DFT results

compound & symmetry & case & theory & remark & result \\
\hline
amorphous GaZnO_x (Ga/Zn = 1/2) & - & Zn atom (bonded to 4 O; 2.70 Å from the defect) at interstitial H (charge -1; as a hydroxyl; nearest metals Zn at 2.5 Å, Zn at 2.6 Å, Ga at 2.7 Å, Zn at 2.7 Å and Ga at 2.7 Å) & HSE06 on r2SCAN geometries & such values missed their lab check; a learned potential made the glass; metals trap two of the electrons, and in HSE06 such forms are almost never as stable as charge +1; includes a lasting rearrangement of the glass & C_Q (e²qQ/h) of ⁶⁷Zn 28.9 MHz \\
NbB2 & P6/mmm & Cl migration by the interstitial mechanism & r2SCAN+rVV10 on rescaled r2SCAN geometries & not checked against measurements; the real crystal is probably full of vacancies, unlike this ideal one; the small cell strains the interstitial, raising its energy; the small cell strains the saddle, raising its energy & classical energy barrier to three-dimensional migration (no ZPE) 0.81 eV; Em for 3D diffusion (incl. r2SCAN ZPE) 0.79 eV \\
HF-mediated Si–O bond scission in the SiO2 model cluster SiF3-OSi(OH)3 in water & - & no further explicit waters, etchant at 1 mol/L, associative path & LC-ωPBE-D3(BJ)/SMD//B3LYP-D4 & this method missed its lab check; the change with temperature is unreliable & log10 of the pseudo-first-order Eyring rate constant per bond in s⁻¹ at 80 °C and 1 mol/L etchant -3.1 \\
4H-SiC (P63mc) with Al on 0.781% of the C sites (3.8×10²⁰ cm⁻³) & - & periodic array of neutral dopants, site beside 4 Si (quasi-cubic), at the undoped r2SCAN lattice, site symmetry 3m, no spin-orbit coupling & r²SCAN & not checked against measurements; another form is close in energy, and other methods may prefer it & impurity scattering potential for holes (rms matrix element times cell volume) at q = 0.31 Å⁻¹ and 0.06 eV from the valence band edge 70 eV Å³ \\
bare zinc-blende ZnS(110) & - & C atom (bonded to 2 O and C) of intact adsorbed acetic acid, coverage 0.82 per nm² & HSE06 ΔSCF on r2SCAN+rVV10 geometries & not checked against measurements; less sure, as electrons probably drifted into a level that the hole pulls down & C 1s binding energy minus that of C bonded to 2 O and C in gaseous AcOH -0.65 eV \\
a-SiO2 with OH coverage of 4.1 nm⁻² & - & C atom (in C4H11O2Si; bonded to 3 H and O) of the adsorbed product of the step O-Si(nPr)(OMe)2* + H2O → O-Si(nPr)(OH)(OMe)* + MeOH (earlier: Si(nPr)(OMe)3 binds at O-H and loses OMe as MeOH), coverage 0.69 per nm² & PBEsol ΔSCF on r2SCAN+rVV10 geometries & not checked against measurements; one small patch, and a learned potential made the glass; the surface is metastable, as it has a lower form; the product may have lower forms & core-level C 1s binding-energy shift (relative to C bonded to 3 H and O in gaseous Si(nPr)(OMe)3, a mean over 3 such atoms) -0.14 eV \\
sapphire (aluminum oxide) & - & gallium–zirconium complex (GaAl–ZrAl), charge 0, spin 1/2, about C1 symmetry, nucleus: Al with 6 O at 1.82 to 1.98 Å, 3.64 Å from the atom with the most spin & PBEsol on HSE06 geometries & this charge is never the stable one; the isotropic part lacks core polarization & isotropic hyperfine parameter a for ²⁷Al 23.5 MHz; ²⁷Al dipolar hyperfine coupling b (A∥ = a_iso + 2b) 0.96 MHz \\
monoclinic ZrO2 & P21/c & Y on Zr's site, charge 0, spin 1/2, about C1 symmetry, nucleus: O with 2 Zr at 2.17 to 2.19 Å and 1 Y at 2.37 Å, with the most spin & r2SCAN on HSE06 geometries & a lower, rearranged state exists & ¹⁷O NQCC -12.1 MHz; net spin within the atom's Voronoi cell 0.682 electrons \\
amorphous 5:1:3 indium-gallium-zinc oxide & - & O atom (of a hydroxyl; neighbours In at 2.18 Å (which has 5 O), In at 2.20 Å (6 O), Zn at 2.38 Å (5 O); H at 0.998 Å; 1.0 Å from the defect) at interstitial H (charge +1; as a hydroxyl; nearest metals Zn at 2.4 Å, Ga at 2.4 Å, In at 2.4 Å, In at 2.5 Å and Zn at 2.6 Å) & HSE06 ΔSCF on r2SCAN geometries & a learned potential made the glass; without the cell's charged background, about 0.2 eV higher per unit of positive charge & O 1s chemical shift in binding energy, referenced to the average of all O sites in the defect-free film 1.00 eV \\
breaking of the Si-O bond in Si(OH)3-OB(OH)3⁻ (a model cluster for borosilicate glass) by H2F3⁻ in aqueous solution & - & 3 further explicit waters, etchant at 1 mol/L, associative path & ωB97M-V/C-PCM//B3LYP-D4 & this method missed its lab check; the change with temperature is unreliable; continuum solvation is poor at so high a charge & log10 of the pseudo-first-order Eyring rate constant per bond in s⁻¹ at 80 °C and 1 mol/L etchant 4.9 \\
amorphous 1:2:1 indium-gallium-zinc oxide & - & In atom (neighbours O at 2.09, 2.10, 2.12, 2.17, 2.21 and 2.22 Å; nearest metal Zn at 3.10 Å), defect-free, quenched sample 5 & HSE06 ΔSCF on r2SCAN geometries & not checked against measurements; a learned potential made the glass & In 3d chemical shift in binding energy, referenced to the average of all In sites in the defect-free film -0.41 eV \\
HfO2 (hafnia) & Pca21, orthorhombic & tungsten replacing hafnium (WHf), net spin 3 μB at charge -1 and 2 μB at charge -2 & r²SCAN & one charge is never the lowest (negative U); from an extrapolated curve; such barriers missed their lab check, and real ones can be far lower & classical barrier for electron capture at charge state -1 (configuration-coordinate diagram) 0.08 eV; activation barrier for capture of an electron at charge -1, Marcus model 0.09 eV; hole capture barrier from Marcus theory (initial charge state -2) 1.82 eV \\